Compound; Symmetry; Method; Remark; Magnetization M [μ_B/atom]; measured
Br2NbS2; C2/m; HSEsol; -; 0.00; -
Na3FeF5; C2/c; r²SCAN+U; the magnetic order is undecided; 0.44; -
silver(II) oxide; P4_2/m; r²SCAN; -; 0.00; -
BaSeTe; Ima2; r²SCAN; -; 0.00; -
trigonal Cl6InNa3; -; PBE; -; 0.00; -
Fe5Si3; R-3m; r²SCAN; -; 0.00; Fe5Si3 (D8_8 (Mn5Si3 type), P63/mcm): saturation moment per atom 0.606 μB (0 K)
BPt3Th; P4mm; r²SCAN; -; 0.00; -
RbNdSe2; R-3m; PBE; 4f moments left out; 0.00; -
AlNiSc; P-62m; r²SCAN; -; 0.00; -
CrF7Rb3; P4/mbm; r²SCAN+U; the magnetic order is undecided; 0.00; -
ScSi6Zr2; Cmcm; r²SCAN; -; 0.00; -
MgAs2O6; P42/mnm; PBE; -; 0.00; -
Co4MnPr; P-6m2; r²SCAN; 4f moments left out; 1.58; -
La2Ir5B4; Fmmm; r²SCAN; -; 0.00; -
cesium dichloroiodide; R-3m; PBE; -; 0.00; -
Rh4SbTe7; P3m1; optB86b-vdW; -; 0.00; -
SrLuCuTe3; Cmcm; r²SCAN+rVV10; -; 0.00; -
Bi4Cu3Ho3; I-43d; PBE; 4f moments left out; 0.00; -
As3O2S3Sb; P2_1/m; r²SCAN+D4; -; 0.00; -
F8LaSb; P-1; r²SCAN; -; 0.00; -
silver iodide; P-3m1; r²SCAN+rVV10; -; 0.00; -
cesium silver bismuth chloride double perovskite; Fm-3m; PBE; -; 0.00; -
rock-salt europium sulfide; -; PBE; -; 3.48; saturation moment per atom 3.45 μB (extrapolated to 0 K)
Gd4C2H2Se; R-3m; HSE06; -; 0.00; -
MgIrBi; F-43m; r²SCAN; -; 0.00; -
LiMgP; P4/nmm; LAK; -; 0.00; -
F6InSc; Imma; r²SCAN; -; 0.00; -
Cs3AuSe; R3c; r²SCAN+rVV10; -; 0.00; -
Tl2SnF6; Fm-3m; r²SCAN+rVV10; -; 0.00; -
SrLuScO4; Cmcm; r²SCAN; -; 0.00; -
RbSbZn; P4/nmm; r²SCAN; -; 0.00; -
Hf2NbV6; P-3m1; PBE; -; 0.00; -